DFT results

When Si substituting for Ni at the coincidence interface of Si-terminated NiSi2(111) with O-terminated α-quartz SiO2(0001) (one antisite atom per 0.88 nm², matched at 7:4 surface cells, rotated by 19.1°, SiO2 strained by 2.4% and 2.4%) is calculated with DFT-r2SCAN (remark: not checked against measurements; an idealized interface, with no sites tried inside the SiO2; the partner has distorted; the conductor would break within itself first; the bare oxygen-rich face may have a lower form), the E<sub>seg</sub>^FS, antisite from bulk NiSi<sub>2</sub> to the NiSi<sub>2</sub> fracture surface (negative = binding) is -2.55 eV.
We ran r²SCAN+rVV10 on trifluoroacetylacetone (enol) adsorbed on Si(111), with one H on each top Si atom (adsorbed as the whole molecule, 0.87 per square nanometre) (remark: at best metastable, as a reacted form is lower in r2SCAN+rVV10) and found that its net Bader charge of the adsorbate is -0.02 e and its vacuum energy level shift on adsorption is -0.23 eV.
We ran PBEsol on r²SCAN geometries on one Ag interstitial in hydrogenated amorphous silicon carbide, a-SiC:H, at 42% H (averaged over the lowest-energy site in each cell) (remark: not checked against measurements; the glass is a bond-switching model) and found that its charge-state transition level (+/−) referenced to the VBM is 1.15 eV.
When polar orthorhombic (Pca21) Hf<sub>0.5</sub>Zr<sub>0.5</sub>O<sub>2</sub> with Sr on 3.12% of the cation sites and compensating vacancies on 1.56% of the O sites (ε = +2% (biaxial), (111) film, Zr<sub>16</sub>Hf<sub>15</sub>SrO<sub>63</sub> SQS supercell, uniform P reversal along the tetragonal-mediated path) is calculated with r²SCAN+rVV10 (remark: not checked against measurements; the tetragonal structure is no minimum here, so the path may pass by others), the ΔE<sub>sw</sub> (switching barrier) is 34.4 meV per formula unit, the relative energy of the reversed state (initial state = 0, dopants not redistributed) is 16.8 meV per formula unit, the half the switched polarization along c is 41.9 μC/cm² and the out-of-plane P<sub>s</sub> is 23.8 μC/cm².
We ran PBE0-D4//rev-vdW-DF2 on gaseous AlC7H23N2Si2 in the saturated vapor over solid Al2(hmds)2(Me)2(NH2)2 (molecular crystal, space group P21/c, 2 formula units per primitive cell, hypothetical packing copied from the Ga analogue) (remark: the same calculation in rev-vdW-DF2 missed its lab check on differences between like compounds; melting and decomposition are ignored; this method overstates metal-organics' vapor pressures, on average over tenfold; a very soft mode may overstate the entropy and pressure) and found that its molar fraction at a saturation vapour pressure of 1 Torr is 4.4e-08.
We ran transition-state theory on r²SCAN+rVV10 on the reaction Cl* + AlMe2* → AlMe2Cl (ligand's removal by a reducing agent's fragment; following AlMe2Cl → AlMe2* + Cl*; the grafted Al is bonded to four W of the surface) on adsorbate-free W(110) (surface cell area 1.13 nm²) (remark: not checked against measurements; the products lie above the transition state; the starting surface has a lower form) and found that its log10(k/s⁻¹) at 100 °C is 6.2, its log10(k/s⁻¹) at 200 °C is 7.5, its log10(k/s⁻¹) at 300 °C is 8.3 and its log10(k/s⁻¹) at 400 °C is 8.9.
We ran r²SCAN+rVV10 on P21/c-HfO<sub>2</sub> (coherent with the (101) plane of the polar phase at +3% biaxial strain, in its own most stable orientation) (remark: not checked against measurements) and found that its energy difference from the polar Pca2_1 film, E − E<sub>film</sub>(Pca2_1) is -57.9 meV per formula unit.
We ran LAK with a full core hole on r²SCAN geometries on an O atom (neighbours Ga at 1.87 Å (which has 4 O), Ga at 1.88 Å (4 O), Zn at 1.91 Å (4 O)) in a-InGaZnO<sub>4</sub> at a low density of 4.75 g/cm³ (defect-free, melt-quenched sample 5, broadened by 1 eV, energy scale aligned to the experimental peak of ZnO) (remark: not checked against measurements; a learned potential made the glass) and found that its O K-edge absorption cross section at the 1st of 2 peaks is 1.30 Mb and its σ<sub>abs</sub> at O K-edge peak 2 of 2 is 0.87 Mb.
When polar orthorhombic (Pca21) ZrO<sub>2</sub> with Pr on 6.25% of the cation sites and compensating vacancies on 1.56% of the O sites (0 GPa, one Zr<sub>30</sub>Pr<sub>2</sub>O<sub>63</sub> quasirandom supercell, spatially uniform +P to −P switching, tetragonal pathway) is calculated with DFT-PBEsol (remark: not checked against measurements), the ΔE<sub>sw</sub> (switching barrier) is 39.2 meV per formula unit, the relative energy of the reversed state (initial state = 0, dopants not redistributed) is 29.3 meV per formula unit and the half the switched polarization along c is 47.3 μC/cm².
We ran rev-vdW-DF2 on the band of the O-H stretch of weakly hydrogen-bonded OH bonded to Si (the lower in wavenumber of 2 such; one mode per cell) at the reacting site after the step O-MoOCl3* + H → O-MoOCl2* + HCl (earlier: MoOCl4 binds at O-H and loses Cl as HCl) on α-cristobalite SiO2(101) with 4.9 single silanols per nm² (1.6 nm² cell) (remark: not checked against measurements; the product may have lower forms) and found that its per-cell infrared absorption intensity for light polarized normal to the surface is 120 km/mol.
We ran ωB97X-D3(BJ) on gaseous Ti(NEt2)4⁺ (doublet, cation of: tetrakis(diethylamido)titanium) and found that its zero-point vibrational energy is 15.259 eV.
When a near-interface V_W in a-HfO<sub>2</sub>/1L WSe<sub>2</sub> (3.2 Å into the monolayer WSe2 from interface 2, at a site bonded to 6 Se, Fermi level at the VBM of monolayer WSe2, against bcc W) is calculated with r²SCAN+rVV10 (remark: one site in one model; the carrier is trapped on other atoms nearby; not converged with the cell's size; not checked against measurements), the E^f (q = -3) is 6.81 eV and the E^f (q = -4) is 7.96 eV.
We ran PBEsol on r²SCAN geometries on Fe on N's site in TaN (space group P-62m) (remark: not checked against measurements; may not be converged with the cell's size) and found that its Fe impurity formation energy, referenced to bulk Fe and N<sub>2</sub> is 6.37 eV.
When a suspended 1.74 nm diameter [110]-oriented nanowire of cubic cobalt aluminide (CoAl) (space group No. 221) (84 atoms per unit cell, composition Al<sub>42</sub>Co<sub>42</sub>, T = 300 K, transport along the wire axis) is calculated with DFT-PBEsol (remark: not checked against measurements), the ballistic conductance G<sub>b</sub> is 8.79 G₀, the ballistic conductance per unit cross-sectional area is 0.288 ×10¹⁵ S/m², the ratio of ballistic conductance per cross-sectional area to that of the bulk is 0.660, the CRTA conductivity divided by the bulk value at identical τ is 0.214 and the relative contribution of the majority spin channel to the total ballistic conductance is 51 %.
When the reaction 1/2 N2(g) → N(surface) on germanium (100) surface, initially bare with p(2×2) buckled dimers, with 9.4 × 10¹⁴ N atoms/cm² adsorbed (surface unit cell of 1.28 nm²) is calculated with RPBE//r²SCAN+rVV10 (remark: r2SCAN+rVV10 missed its lab check on metals; a rebuilt layer, which a real surface needn't reach), the avg. reaction energy, initial coverage 6.2 nm⁻², final coverage as stated is 0.45 eV.
When an Os<sub>Zn</sub> center in zinc oxide (ZnO) (charge +1, spin 3/2, about Cs symmetry, nucleus: Os with 5 O at 1.96 to 2.25 Å, part of the defect and with the most spin) is calculated with DFT-HSE06 (remark: transition-metal guests' couplings missed their lab check; the ground state is unsure; the orbital term is left out, and may be large; the isotropic part lacks core polarization; in a test radical the isotropic part was over 25% off the all-electron value), the ¹⁸⁹Os hyperfine anisotropy (A<sub>∥</sub> − A<sub>iso</sub>)/2 is 32.1 MHz.
We ran LAK on r²SCAN geometries on a Zn atom (neighbours O at 1.96, 1.99, 2.04 and 2.07 Å; nearest metal Ga at 2.62 Å; 3.15 Å from the defect) at an O vacancy holding one H (charge 0; as H on metal; the missing O was bonded to 3 In; nearest metals In at 2.0 Å, In at 2.1 Å, Ga at 2.4 Å, In at 2.6 Å and Ga at 3.1 Å) in amorphous In-Ga-Zn oxide (In:Ga:Zn = 2:3:1) (remark: not checked against measurements; a learned potential made the glass; it may ionize in a larger cell; the isotropic part lacks core polarization; this form is never the stable one in HSE06) and found that its A<sub>iso</sub>(⁶⁷Zn) is 46.0 MHz, its principal ⁶⁷Zn HFCC (smallest in magnitude) is 35.3 MHz, its principal value of A(⁶⁷Zn) with the second-largest magnitude is 42.0 MHz and its largest-magnitude principal value of the ⁶⁷Zn hyperfine tensor is 60.7 MHz.
We ran harmonic free energies on RPBE//rev-vdW-DF2 on the (110) facet of RuAl, Al/Ru-terminated, with adsorbed NH<sub>3</sub> (1.01 nm² surface supercell) (remark: not checked against measurements; rough, and ignores reactions) and found that its equilibrium adsorbate coverage at 200 °C, p(NH<sub>3</sub>) = 10 Pa is 0.0 per nm², its equilibrium adsorbate coverage at 300 °C, p(NH<sub>3</sub>) = 10 Pa is 0.0 per nm² and its equilibrium adsorbate coverage at 400 °C, p(NH<sub>3</sub>) = 10 Pa is 0.0 per nm².
When SiH2I adsorbed on Si-terminated NiSi2(111) precovered with 7.8 Cl per nm² (1.15 nm² cell) is calculated with rev-vdW-DF2 (remark: the surface itself rearranges), the shortest Si-Si bond length at the adsorbate/surface interface is 2.45 angstrom, the longest Si-H bond length in the adsorbate is 1.49 angstrom and the Si-I bond length of the adsorbed species is 2.48 angstrom.
When an ordered monolayer of the amine C18H39N (R-NH2 → RNH2*, R = octadecyl) on bare GeO<sub>2</sub>(110) in the rutile structure (surface density 2.8 molecules per nm², 1 in each cell) is calculated with rev-vdW-DF2 (remark: this kind of calculation missed its lab check; sensitive to the slab's thickness; such tilts were far too large), the θ<sub>tilt</sub> of the chains (vs surface normal) is 61 °.
We ran ωB97X-D3(BJ) on the gas-phase proton-transfer reaction GeH<sub>4</sub> + CH<sub>3</sub>CH(CH<sub>3</sub>)OH → GeH<sub>3</sub>OCH(CH<sub>3</sub>)<sub>2</sub> + H<sub>2</sub> and found that its activation entropy ΔS‡ at 298 K and 1 bar for the singlet pathway from isolated reactants is -143.6 J/(mol K) and its ZPE(TS) − ΣZPE(isolated reactants) for the singlet path is -6.2 kJ/mol.
We ran rev-vdW-DF2 on Ni(CH3CH(CH2)CH3)Cl adsorbed on Al-terminated NiAl(100) and found that its smallest bond length between Ni of the adsorbate and Al of the surface is 2.36 angstrom, its shortest Ni-Ni bond length at the adsorbate/surface interface is 2.73 angstrom, its smallest bond length between C of the adsorbate and Al of the surface is 2.10 angstrom, its smallest bond length between Cl of the adsorbate and Al of the surface is 2.29 angstrom, its Ni-C bond length of the adsorbed species is 2.29 angstrom and its longest carbon-carbon bond length in the adsorbate is 1.54 angstrom.
We ran r²SCAN+rVV10 on a single SiSe sheet adopting the SnS crystal structure (in a form with the cell's two metals shifted opposite ways, on the polar form's lattice) (remark: not checked against measurements; the gap closes away from the polar form, so it's sensitive to the k-mesh; the gap closes, so it's sensitive to the k-mesh) and found that its energy difference ΔE relative to the polar phase is 326.13 meV per 4-atom cell.
When polar orthorhombic (Pca21) Hf0.5Zr0.5O2 with Sr on 3.12% of the cation sites, compensating vacancies on 1.56% of the O sites and uncompensated vacancies on 1.56% of the O sites (stress-free, one quasi-random Zr16Hf15SrO62 cell) is calculated with r²SCAN+rVV10, the average transverse effective charge Z*<sub>T</sub> of Sr is 2.63 e, the average transverse effective charge Z*<sub>T</sub> of Hf is 5.27 e, the average transverse effective charge Z*<sub>T</sub> of Zr is 5.16 e and the average transverse effective charge Z*<sub>T</sub> of O is -2.65 e.
We ran r²SCAN+rVV10 on rescaled r²SCAN geometries on the V_Si–Br complex in orthorhombic iridium monosilicide (IrSi) (space group No. 62) (Br with 6 Ir and 4 Si neighbors, including Si vacancy formation, chemical potentials from gaseous Br<sub>2</sub> for Br and the pure element for Si) (remark: not checked against measurements) and found that its solution energy without ZPE correction is 3.92 eV and its ZPE-corrected solution energy (ZPE from r2SCAN) is 3.94 eV.
When H<sub>2</sub>PO<sub>4</sub>⁻ attack on a Ga(OH)<sub>2</sub>(H<sub>2</sub>O)-NHGa(OH)<sub>2</sub>(H<sub>2</sub>O) cluster representing GaN with Ga–N bond rupture in aqueous medium (pathway with the entering group first bound to the metal, at 1 M etchant with 3 more explicit waters) is calculated with ωB97M-V/SMD//B3LYP-D4 (remark: this method missed its lab check; includes the metal's uptake of water; the metal may hold too few waters; forms with a further bridge, which can be much lower, were left out), the first transition-state free energy referenced to the reactants at infinite separation (gallium–oxygen bond formation, 25 °C) is -5.9 kJ/mol.
When an ordered monolayer of C6H6O (R-OH → RO* + H*, R = phenyl, H* on a surface anion) on bare rutile TiO2(110) (5.23 molecules per nm², 2 per cell) is calculated with BEEF-vdW on rev-vdW-DF2 geometries (remark: this kind of calculation missed its lab check; sensitive to the slab's thickness; such changes were mostly too negative; not every molecule is bonded to the surface; protons moved, so the layer isn't quite the equation's product), the change in work function after coating, taken as the vacuum-level step with band bending neglected is -1.29 eV.
When a Ge dangling bond (backed by two O and one Ge) with P in place of the Ge near the interface of GeO2 on Ge(001) (model 2) (depth in a-GeO<sub>2</sub> = 1.2 Å, relative to interface 1) is calculated with HISS (remark: one site in one model; not checked against measurements), the passivation reaction energy (negative if exothermic) exchanging atoms with black P and Ge (Fermi level at mid-gap of Ge) is -0.99 eV.
When interstitial Zn in 4H-SiC (space group P63mc) (4H polytype, neutral, 1e20 defects/cm³, averaged over directions) is calculated with PBEsol (partly with r²SCAN force constants) + T-matrix and Boltzmann transport (remark: the same calculation in r2SCAN missed its lab check; from a small supercell, whose images affect the defect strongly), the relative reduction in κ<sub>ph</sub> (300 K) is 66 % and the excess thermal resistivity at 300 K is 4.5 m K/kW.
We ran r²SCAN+rVV10//rev-vdW-DF2 on the elementary step HI* → H* + I* on Cl/Ru(0001) (Cl precoverage 6.9 nm⁻²) (1.02 nm² surface supercell) (remark: the same calculation in rev-vdW-DF2 missed its lab check on clean surfaces' barriers; the clean surface's value is doubtful) and found that its change in transition-state energy from the clean surface, with both energies relative to the gas is 0.70 eV.
We ran PBEsol ΔSCF on r²SCAN+rVV10 geometries on a surface Ga atom (bonded to 3 As, and to C of the adsorbate; 0.2 Å below the adsorbate-free surface's top heavy atom) beside intact adsorbed AlEt3 on clean GaAs(110) surface (θ = 0.74 nm⁻²) (remark: its lab check passed, but had no case like this; partly dissociated, with a bond stretched by over 18%) and found that its binding energy offset of the gallium 2p3/2 photoemission peak from the substrate's own peak is -0.39 eV.
We ran r²SCAN+rVV10 on the band of the bend of SiH bonded to three Mo (the lower in wavenumber of 2 such; one mode per cell) at the reacting site before the step SiH3* → SiH2* + H* (earlier: SiH4 dissociates at its bond to H) on clean (110) surface of molybdenum (1.1 nm² supercell) (remark: such values missed their lab check in r2SCAN+rVV10) and found that its ν̃_harm is 505 cm-1 and its harmonic wavenumber with deuterium substituted for hydrogen is 380 cm-1.